1. gas-phase abstraction Cu(CH3NC(CH3)NCH3) + O → Cu(CH₃NC(CH₂)NCH₃) + OH, Me-amd: N,N'-dimethylacetamidinate: ωB97M-V//ωB97X-D3(BJ) κ_Eck at 100 °C for the highest-lying TS 1, κ_Eck at 200 °C for the highest-lying TS 1, κ_Eck at 300 °C for the highest-lying TS 1, κ_Eck at 400 °C for the highest-lying TS 1
2. sapphire (aluminum(III) oxide), point defect Pb_{Al}, in its lowest form at each charge: HSE (remark: not checked against measurements) change in defect formation energy at -1.5% volumetric strain under hydrostatic deformation, charge state -1, Fermi level at the VBM 468 meV, change in defect formation energy at +1.5% volumetric strain under hydrostatic deformation, charge state -1, Fermi level at the VBM -459 meV, formation energy at -2% (001) biaxial strain relative to the unstrained crystal, charge state -1, Fermi level at the valence band maximum 1205 meV, formation energy at +2% (001) biaxial strain relative to the unstrained crystal, charge state -1, Fermi level at the valence band maximum -1348 meV, formation energy relative to the unstrained crystal at -1% strain under [100] uniaxial stress, charge -1, Fermi energy at the valence band edge 203 meV, formation energy relative to the unstrained crystal at +1% strain under [100] uniaxial stress, charge -1, Fermi energy at the valence band edge -244 meV
3. wurtzite aluminium nitride [P6₃mc], point defect Fe_{Al}, charge -1, spin 2, about Cs symmetry, nucleus: N with 3 Al at 1.84 Å and 1 Fe at 2.08 Å, 2.08 Å from the atom with the most spin: r2SCAN on HSE06 geometries e²Qq/h (¹⁴N) -0.30 MHz, spin density integrated over the atom's Voronoi cell 0.070 electrons
4. aqueous cleavage of the Si-O bond of Si(OH)2F-OH by HO2⁻ (keeping its O-O bond), 3 further explicit waters, etchant at 1 mol/L, associative path: ωB97M-V/SMD//B3LYP-D4 (remark: this method missed its lab check) reactant-complex free energy at 25 °C, referenced to the free reactants -19.0 kJ mol⁻¹, free energy of the Si–O bond-forming transition state TS1 relative to the isolated reactants at 25 °C 9.7 kJ mol⁻¹, Gibbs free energy of the intermediate (adduct) relative to the separated reactants at 25 °C -21.6 kJ mol⁻¹, Gibbs free energy of TS2 (Si–O bond cleavage with H transfer) relative to the separated reactants at 25 °C 36.4 kJ mol⁻¹, G(product complex) − G(separated reactants) at 25 °C -4.3 kJ mol⁻¹
5. o-Hf₀.₅Zr₀.₅O₂ (Pca2₁, polar), clamped to the polar phase's (101) plane at -2% biaxial strain, in its own lowest orientation, one quasi-random Hf16Zr16O64 cell: HSE06 on r2SCAN+rVV10 geometries (remark: not checked against measurements) ΔE_HOMO relative to the polar Pca2_1 film, aligned at the anions 0.00 eV, conduction band minimum relative to that of the polar Pca21 film (aligned at the anions) 0.00 eV
6. amorphous In-Zn oxide (In:Zn = 5:1), O atom (bonded to 3 In at 2.08 to 2.11 Å), defect-free, quenched sample 4: r²SCAN (remark: such values missed their lab check; a learned potential made the glass) ¹⁷O quadrupole coupling constant (C_Q) 3.85 MHz, electric-field-gradient (EFG) asymmetry η 0.38
7. otherwise H-covered Si(001)-2×1, band of the antisymmetric deformation of SiH3 bonded to Ge (2 modes per cell) at the reacting site after the step SiH3CH3(g) → SiH3* + CH3* (at neighbouring atoms of two dimers in one row (bare Ge and bare Ge)), 2.4 nm² cell: r2SCAN+rVV10 (remark: not checked against measurements; the product may have lower forms) out-of-plane IR intensity per cell 3.2 km/mol
8. indium zinc oxide (amorphous, 1 In per 1 Zn), O atom (bonded to 3 In and 1 Zn; 3.80 Å from the defect) at interstitial H (charge -1; as H on metal; nearest metals In at 1.8 Å, Zn at 2.6 Å, In at 3.1 Å, Zn at 3.1 Å and Zn at 3.1 Å): LAK on r2SCAN geometries (remark: such values missed their lab check; a learned potential made the glass; usually not the lowest form at this charge; the sign means little, as η is near 1) ¹⁷O quadrupole coupling constant (C_Q) -1.31 MHz
9. amorphous In-Ga-Zn oxide (In:Ga:Zn = 4:1:1), In atom (bonded to 6 O; 2.56 Å from the defect) at interstitial H (charge -1; as a hydroxyl; nearest metals In at 2.6 Å, In at 2.7 Å, In at 2.8 Å, Zn at 3.2 Å and In at 3.2 Å): r²SCAN (remark: such values missed their lab check, which had only other elements; a learned potential made the glass; it may ionize in a larger cell; metals trap two of the electrons, and in HSE06 such forms are almost never as stable as charge +1) ¹¹⁵In quadrupolar coupling constant C_Q -156 MHz, electric-field-gradient (EFG) asymmetry η 0.50
10. otherwise H-covered Ge(110), reaction PH2* + H* → PH* + H2(g) (elimination from an adsorbed fragment; the group's H leaves with the other site's H) at two bonded surface atoms (Ge-PH2 and Ge-H), 1.36 nm² cell: rev-vdW-DF2//r2SCAN+rVV10 (remark: not checked against measurements) reaction energy including product desorption, at the best site found 1.41 eV
11. CH₃CH(CH₃)OH on Cl-precovered Ru(0001) (5.9 Cl/nm²), 1.02 nm² cell: rev-vdW-DF2 net Bader charge of the adsorbate 0.07 e, change in surface work function after adsorption -0.68 eV, highest harmonic vibrational frequency of the adsorbate 3539 1/cm
12. a single Sn adatom at a B step (with a triangular microfacet) of Rh(111): RPBE (remark: the same calculation in r2SCAN+rVV10 missed its lab check on barriers) terrace hopping barrier, upper terrace 0.115 eV, activation energy for adatom hopping along the foot of the step 0.377 eV, E_hop for descent over the step (from the upper edge) 0.485 eV, step-edge (Ehrlich–Schwoebel) barrier for interlayer hopping, descent saddle minus terrace saddle 0.456 eV, exchange barrier for interlayer transport down the step, measured from the upper-edge site 0.557 eV, Ehrlich–Schwoebel barrier for exchange (step-descent saddle energy minus terrace saddle energy) 0.527 eV
13. TiSi₂(131) surface step CHOH(ad) → HCO(ad) + H(ad) (Strukturbericht C54, Si/Ti-terminated, cell edges a < b < c): harmonic transition-state theory on RPBE//rev-vdW-DF2 base-10 logarithm of the forward reaction rate constant in s⁻¹ at 200 °C 8.2, base-10 logarithm of the forward reaction rate constant in s⁻¹ at 300 °C 9.0, base-10 logarithm of the forward reaction rate constant in s⁻¹ at 400 °C 9.6, base-10 logarithm of the per-site reverse rate constant in s⁻¹ at 300 °C and unit coverages 1.7
14. gaseous Rh(NH2), name: amidorhodium: G0W0@ωB97X-D3(BJ)//ωB97X-D3(BJ) (remark: not checked against measurements) binding energy of occupied level 1 counted down from the HOMO, degenerate levels counted once 7.4 eV, binding energy of occupied level 2 counted down from the HOMO, degenerate levels counted once 7.8 eV, binding energy of occupied level 3 counted down from the HOMO, degenerate levels counted once 7.8 eV, binding energy of occupied level 4 counted down from the HOMO, degenerate levels counted once 8.2 eV, binding energy of occupied level 5 counted down from the HOMO, degenerate levels counted once 8.5 eV, binding energy of occupied level 6 counted down from the HOMO, degenerate levels counted once 8.7 eV
15. hexagonal molybdenum(IV) telluride, point defect Ce_{Mo}, with the pure elements as reservoirs: HSE (remark: a hybrid suits this metal reservoir poorly; not checked against measurements) defect formation energy ΔHD,q (q = 0, EF = EV) -0.86 eV, defect formation energy ΔHD,q (q = -1, EF = EV) -0.58 eV, defect formation energy ΔHD,q (q = -2, EF = EV) 0.05 eV
16. O₂ as a molecular interstitial in an amorphous oxide with cation composition In:Ga = 1:5, at a site beside a void where it rests at charge 0 as a triplet O2 molecule, with O bonded to In at 2.55 Å, and O bonded to no metal: r²SCAN (remark: a learned potential made the glass; not checked against measurements, and a related check on crystals missed; one site in one model) (-/2-) defect level below the bottom of the conduction band 0.48 eV